{"formula": "orthorhombic Ag2RuMg8", "sg": "Immm", "xc": "r²SCAN", "colour CIELAB (L*)": 84, "colour CIELAB (a*)": 0.00, "colour CIELAB (b*)": -1, "colour CIELAB (C*)": 1}
{"formula": "orthorhombic SnNbSb", "sg": "Fmmm", "xc": "r²SCAN", "electrons per atom (filled shells, Sb 5s)": 1.6, "band centre from the Fermi level (filled shells, Sb 5s) [eV]": -9.79, "electrons per atom (filled shells, Sb 5p)": 3.2, "band centre from the Fermi level (filled shells, Sb 5p) [eV]": -3.46}
{"formula": "tetragonal Zn2LaBa", "sg": "P4/mmm", "xc": "r²SCAN", "absorption of a small sphere in water (400 to 700 nm) [μm²/μm³]": 27, "absorption of a small sphere in water (700 to 1350 nm) [μm²/μm³]": 6.7}
{"formula": "triclinic C14H14N4O2", "sg": "P-1", "xc": "r²SCAN + SOC", "valence spin splitting [meV]": 0.00, "valence spin splitting coefficient α [eV Å]": 0.00, "conduction spin splitting [meV]": 0.00, "conduction spin splitting coefficient α [eV Å]": 0.00}